Calculated properties

1. thermal ALD of Pt on Pt(111) from Pt(acac)2, then Al(CH3)3, doses: 10 Pa for 2 s then 100 Pa for 10 s, with 5 s purges, acac: acetylacetonate: a mean-field microkinetic model on RPBE//rev-vdW-DF2 (worse than guessing on published processes) (remark: this model missed its lab check; the model has no sink for the precursor's carbon, so any that stays limits growth; saturation is unsure, as dense layers rebuild the surface; the cycles deposit an excess of the co-reactant's metal, with solid PtAl favoured; the co-reactant alone keeps depositing its own metal) net GPC (Pt, 400 °C) 0.00 atoms/nm²